Computed values

(110)-oriented V₃N surface [C222₁] / r²SCAN / surface energy per unit area: 2.8 J/m^2
(112̄2)-oriented PbSb2O6-type SrSb₂O₆ surface / r²SCAN / surface energy per unit area: 1.1 J/m^2
MgSb2 [I4122], (110) surface / r2SCAN+rVV10 / surface energy per unit area: 0.5 J/m^2
(110)-oriented TaHfBa₂O₆ surface [Fm3̄m] / r²SCAN / surface energy per unit area: 1.5 J/m^2
TiGeCl6 [R3], (2-1-13) surface / r2SCAN+rVV10 / surface energy per unit area: 0.2 J/m^2
(0001)-oriented Mo₈Hg₃Se₁₆ surface [P3̄m1] / r2SCAN+rVV10 / surface energy per unit area: 0.2 J/m^2
(100)-oriented W₈Al₇CoY₈O₄₈ surface [P1], spin polarisation off / r2SCAN+rVV10 (remark: may be polar) / surface energy per unit area: 1.9 J/m^2
(120)-oriented MgSiN₂ surface [Pmc2₁] / r²SCAN / surface energy per unit area: 1.8 J/m^2
(010)-oriented Nb₂LaSrO₃N₃ surface [Pm] / r²SCAN / surface energy per unit area: 1.3 J/m^2
(011)-oriented Nb₂PbO₆ surface [Amm2] / r2SCAN+rVV10 / surface energy per unit area: 0.9 J/m^2
(012)-oriented PbBaS₃ surface [Pnma] / r²SCAN (remark: perhaps lowered by a distortion) / surface energy per unit area: 0.2 J/m^2
CoBO3 [P-31c], (10-13) surface, no spin / r²SCAN (remark: may be polar) / surface energy per unit area: 1.6 J/m^2
(011)-oriented GeSb₃O₆ surface [P2₁] / r²SCAN / surface energy per unit area: 0.2 J/m^2
(010)-oriented Ti₃SrO₇ surface [P2₁/m] / r²SCAN / surface energy per unit area: 1.0 J/m^2
(100)-oriented Ir₂RhNi₂ surface [Cmcm] / r²SCAN / surface energy per unit area: 2.4 J/m^2
(213̄0)-oriented ZrRaSe₃ surface [P6₃/mmc] / r2SCAN+rVV10 / surface energy per unit area: 0.5 J/m^2
(112)-oriented WAl₆Sr₄O₁₆ surface [I4̄] / r²SCAN / surface energy per unit area: 1.2 J/m^2
(112̄3)-oriented AlOF surface [R3m] / r2SCAN+rVV10 / surface energy per unit area: 0.6 J/m^2
(010)-oriented IrRhTaYSb₂ surface [I2₁2₁2₁] / r²SCAN / surface energy per unit area: 1.7 J/m^2
(111)-oriented In₂La₆B surface [Fm3̄m] / r²SCAN / surface energy per unit area: 0.7 J/m^2
(001)-oriented HfSr₂O₄ surface [Pbca] / r²SCAN / surface energy per unit area: 0.8 J/m^2
SnBi2Sb2 [R-3m], (0001) surface / r2SCAN+rVV10 / surface energy per unit area: 0.4 J/m^2
(001)-oriented MgKPO₄ surface [P2₁], differently terminated / r²SCAN / surface energy per unit area: 0.5 J/m^2
(011)-oriented CdAuCs₆ surface [Amm2] / r2SCAN+rVV10 / surface energy per unit area: 0.1 J/m^2